Simulation summary

rev-vdW-DF2 gives C₂H₅/NiSi₂(111) (Si-terminated) a net adsorbate charge (Bader partitioning of the electron density) of -0.60 e, a change in work function due to adsorption of one adsorbate per 1.15 nm² of -0.21 eV and a highest harmonic vibrational frequency of the adsorbate of 2993 1/cm.
HSE06 + transition-state theory with r²SCAN prefactors gives an O vacancy in amorphous InGaZnO4 of low density (5.24 g/cm³) (168-atom sample no. 2) (remark: a learned potential made the glass; not checked against measurements) an Ea from an Arrhenius fit of the defect diffusivity over 100–400 °C, charge state +2 of 1.52 eV and a log10 of the pre-exponential factor of the diffusion coefficient in cm²/s, q = +2, from 100 to 400 °C of -2.2.
r²SCAN+rVV10//rev-vdW-DF2 predicts that the reaction cyclo[C(CH3)CH2CH2CHCH]* → MeCpH* + H* on Ir(111) (MeCpH: 1-methylcyclopentadiene) (remark: not checked against measurements) has a reaction energy relative to isolated adsorbed species, without coadsorbate interactions of -0.63 eV.
ωB97X-D3(BJ) predicts that gaseous AlMe2(GeH3)⁺ (doublet, cation of: (germyl)dimethylaluminium) has a r(Al-C) (center to ligand) of 1.920 angstrom, a distance between Al and Ge of 2.769 angstrom, a ∠C–Al–C of 150 deg and an angle subtended at Al by C and Ge of 105 deg.
r²SCAN molecular dynamics predicts that one impact of a neutral 15 eV Ar atom on rearranged form of amorphous SiO2 with F (incident along the normal, on a line that passes 0.56 Å from F 1.4 Å below the top and 0.92 Å from Si 2.3 Å below the top, slab at 0 K) (remark: the total energy wasn't well conserved; one trajectory, not a mean; a learned potential made the glass) has a largest kinetic energy acquired by a recoiling O atom of the target of 3.38 eV, a largest kinetic energy acquired by a recoiling Si atom of the target of 0.93 eV and a largest kinetic energy acquired by a recoiling F atom of the target of 8.81 eV.
vdW-DF2 gives SiF₂ on clean NiSi(010) (Pnma setting, b the shortest axis) (coverage 0.89 per nm², intact) (remark: not checked against measurements; the thin slab distorts; the surface is metastable, as it has a lower form; at best metastable, as a reacted form is lower in r2SCAN+rVV10) an adsorption energy, negative when adsorption is favourable of -1.58 eV.
HSE gives Cl on Te's site in α-GeTe (R3m) a nearest-neighbor Cl-Ge distance (charge state +1) of 2.56 angstrom and a Cl off-site displacement, q = +1 of 0.37 angstrom.
harmonic transition-state theory on r²SCAN+rVV10//rev-vdW-DF2 gives the reaction Ru(dmpd)* + O* → Ru* + CH3C(CH2)CHC(CH3)CH2O* on Ru(10-11) (dmpd: 2,4-dimethylpentadienyl) (remark: the same calculation in rev-vdW-DF2 missed its lab check on barriers; the saddle is only one stage's, and another may be higher; a much lower path may exist; DFT didn't follow the whole path) a log10 of the forward rate coefficient in s⁻¹ per surface site at 200 °C, for unit coverages of the reactants of -22.0, a log10 of the forward rate coefficient in s⁻¹ per surface site at 300 °C, for unit coverages of the reactants of -15.6, a log10 of the forward rate coefficient in s⁻¹ per surface site at 400 °C, for unit coverages of the reactants of -11.1 and a log10 of the reverse rate coefficient in s⁻¹ per surface site at 300 °C, for unit coverages of the reacting species of -5.0.
binary-encounter-Bethe (BEB) theory on Hartree-Fock orbitals with an ωB97M-V threshold predicts that gaseous Cl2O (name: dichlorine monoxide) (remark: not checked against measurements) has a total ionization cross section at an incident electron energy of 100 eV of 7.26 Å², a total ionization cross section at an incident electron energy of 200 eV of 5.87 Å², a total ionization cross section at an incident electron energy of 500 eV of 3.48 Å² and a total ionization cross section at an incident electron energy of 1000 eV of 2.12 Å².
r²SCAN + SOC + Boltzmann transport with a constant mean free path gives Zr₂NiP₂ (P6₃/mmc) (r2SCAN structure) (remark: not checked against measurements) a transverse Lorentz-force magnetoresistance Δρ/ρ (mean over three axes, B × MFP = 100 T nm) of 3.2 %, a transverse Lorentz-force magnetoresistance Δρ/ρ (mean over three axes, B × MFP = 1000 T nm) of 83 %, a three-axis-averaged longitudinal orbital magnetoresistance at Bλ = 100 T·nm of 0.88 % and a three-axis-averaged longitudinal orbital magnetoresistance at Bλ = 1000 T·nm of 12 %.
r²SCAN+rVV10 gives MoCl5 adsorbed on a full inhibitor layer of CF3C2H4SH (bound by CF3C2H4SH + NH2* → C3H4SF3* + NH3; 3.4 per nm²), less one molecule per cell, on amorphous Si₃N₄ with 4.3×10¹⁴ cm⁻² NH₂ and 4.3×10¹⁴ cm⁻² NH (1.16 nm² cell) (remark: one patch of a glass that a learned potential made; the reference layer relaxed to a lower form; the slab has a lower form) a nearest-neighbour distance from the molecule's Cl to surface H of 2.45 angstrom, a nearest-neighbour distance from the molecule's Mo to surface N of 2.43 angstrom, a Mo height of the precursor above the pristine layer's top heavy atom of -1.8 angstrom and a net charge of the adsorbed molecule by Bader charge analysis of -0.29 e.
optB88-vdW on rev-vdW-DF2 geometries gives an ordered monolayer of the thiol C2H6S (R-SH → RS* + ½ H2, R = ethyl) on adsorbate-free Ni(111) surface (remark: this kind of calculation missed its lab check) a molecular areal density of lowest energy per molecule (candidates 3.85, 4.81 and 5.5) of 5.50 molecules/nm².
LAK on r²SCAN geometries gives an O atom (bonded to 3 In and 1 Zn; 3.29 Å from the defect) at an O vacancy (charge 0; the missing O was bonded to 3 In; nearest metals In at 1.8 Å, In at 1.8 Å, In at 3.0 Å, In at 3.2 Å and In at 3.5 Å) in amorphous mixed oxide of indium, gallium and zinc in the atomic proportions 10:1:1 (remark: such values missed their lab check; a learned potential made the glass) a ¹⁷O quadrupole coupling C_Q (eQV_zz/h) of -2.33 MHz.
HSE06 + Boltzmann transport with a constant relaxation time gives HfSb (P2₁3) (r2SCAN structure) (remark: the same calculation in r2SCAN missed its lab check on Hall coefficients for a constant mean free path; the mean Hall coefficient's sign depends on the scattering that is assumed) an ordinary low-field Hall coefficient RH at 295 K (negative for electrons) of -0.400 ×10⁻¹⁰ m³/C.
transition-state theory on optB88-vdW//r²SCAN+rVV10 gives tricarbonyl(trimethylenemethane)ruthenium adsorbed on TiN(111), with a full layer of O in the places of the next N, and H on one O in three (0.93 nm² cell) (remark: not checked against measurements) an Arrhenius Ea for molecular desorption at 250 °C of 0.69 eV, a log10 of the rate coefficient for molecular desorption in s⁻¹ at 150 °C of 8.9, a log10 of the rate coefficient for molecular desorption in s⁻¹ at 250 °C of 10.5, a log10 of the rate coefficient for molecular desorption in s⁻¹ at 350 °C of 11.6 and a log10 of the rate coefficient for molecular desorption in s⁻¹ at 450 °C of 12.3.
DD-r²SCAN predicts that an O vacancy in zincite (zinc oxide) (in its lowest form at each charge) (remark: not checked against measurements) has a (0/+2) defect level above the top of the valence band of 2.06 eV, a pressure coefficient of ε(+2/0) − EV of -70 meV/GPa and a pressure derivative of the (+2/0) level depth below the conduction-band minimum of 85 meV/GPa.
r²SCAN+rVV10 predicts that tetragonal (P42/nmc) Hf0.5Zr0.5O2 with Gd on 6.25% of the cation sites and F on 3.12% of the anion sites (stress-free, one quasi-random Hf15Zr15Gd2O62F2 cell) (remark: not checked against measurements) has a mean electronic dielectric constant of 4.83.
r²SCAN+rVV10 gives the reaction Ga(CH3)3(g) → Ga(CH3)2* + CH3* (dissociative adsorption; Ga(CH3)2 goes to the N atom and CH3 to the Ga atom) at two top atoms that surface each other across a trough (bare Ga and bare N) on clean GaN(10-10) (1.32 nm² cell) (remark: not checked against measurements) a reactant adsorption energy (negative if bound) of -1.67 eV and an energy of the product relative to the separated reactants of -2.01 eV.
LDA on r²SCAN+rVV10 geometries gives a free-standing (11-20) film of 8 cation layers cut from hexagonal (P-3m1) La2O3 (indexed on a 3.9 × 3.9 × 6.1 Å cell, bare) (remark: not checked against measurements) a γ_surf (mean of both faces) of 1.22 J m⁻², an energy relative to the bulk hexagonal (P-3m1) phase of 393.6 meV per cation and a magnitude of the vacuum-level offset between the two faces of 0.01 eV.
ωB97X-D3(BJ) predicts that gaseous ZrF4(AsH3)⁻ (doublet, anion of: (arsine)tetrafluorozirconium) has a zero-point vibrational energy (ZPVE) of 0.811 eV.
r²SCAN+rVV10//rev-vdW-DF2 predicts that the loss of one H atom from adsorbed CH₃CH₂CHCH₂ to the Mo(110) surface, leaving CH₃CHCHCH₂* and H* (remark: not checked against measurements) has a reaction energy relative to isolated adsorbed species, without coadsorbate interactions of -0.68 eV.
PBE0-D3(BJ)//ωB97X-D3(BJ) gives the gas-phase dissociative electron attachment e⁻ + TaCl3(OiPr) → TaCl2(OiPr)⁻ + Cl (remark: not checked against measurements) an Eth (thermochemical, 0 K) of 3.66 eV.
r²SCAN+rVV10//rev-vdW-DF2 gives the loss of CH₂CCH₂* from Ir(CH₂CCH₂)* to leave Ir* on the Si-terminated (011) facet of IrSi (axes chosen so that b < a < c) (remark: this method puts whole depositions too far uphill) a reaction energy relative to isolated adsorbed species, without coadsorbate interactions of 0.51 eV.
r²SCAN predicts that C15b AuBe₅ (r2SCAN structure) has an average carrier speed at the Fermi level of 9.26 ×10⁵ m/s.